Computed values

TiMn2Ge (space group Fm-3m), Mg_Ti defect, 1 of 8 replaced / r2SCAN (remark: doubtful) / electronic DOS in a window of about ±0.4 eV centered on the Fermi energy: 0.518 states/eV per atom / spin polarisation near the Fermi level: -14.04 % / net spin magnetisation per cell: 41.64 Bohr magnetons / largest atomic spin magnetic moment: 3.375 Bohr magnetons
AgBC4N4 (space group P-43m), Ca_Ag defect, 1 of 4 replaced / r2SCAN / net spin magnetisation per cell: 1 Bohr magnetons / largest atomic spin magnetic moment: 0.055 Bohr magnetons
MgTi3O6, (11-20) surface slab, thickness ≈ 8 Å, indices referred to the ordered cell, N substituted for the outermost O / HSE06 / computed band gap: 2.06 eV
Y4Sc3InN8 (space group P2/m), V_Sc (q = 0) defect (site 1 of 2), 32 atoms/cell / vdW-DF-cx (remark: doubtful: the moment doesn't fit the electron count, so bands are partly filled on this k-mesh) / net spin magnetisation per cell: 2.163 Bohr magnetons / largest atomic spin magnetic moment: 0.249 Bohr magnetons
Na4SnSe4 (001) surface (space group P-421c), slab thickness = 14.5 Å / HSE12 / electron affinity (EA): 3.63 eV
FeCoPt6Ni6 (space group Cm) / r2SCAN / V/N: 13.1 A^3/atom
LaPtIn3 (space group I4mm) / r2SCAN (remark: doubtful: the k-mesh, or the interpolation on it, may be too coarse) / length of lattice vector a: 4.509 Å / lattice constant c: 12.21 Å
KInP (space group C2/m), Sr_K defect, 1 of 12 replaced / HSE06 / computed width of the largest electronic gap close to E_F: 0.892 eV / computed energy of the lowest unoccupied state relative to the highest occupied state: 0.000 eV